H-passivated Si(001)-2×1, reaction SnCl2(g) + H* → SnHCl2* (insertion in a surface bond) at a surface Si atom, simulation cell of area 2.36 nm²; transition-state theory on rev-vdW-DF2//r²SCAN+rVV10 (remark: not checked against measurements); log10 of the first-order rate constant in s⁻¹ for barrier crossing from the adsorbed state at 800 °C: 6.0; log10 of the first-order rate constant in s⁻¹ for barrier crossing from the adsorbed state at 1000 °C: 7.1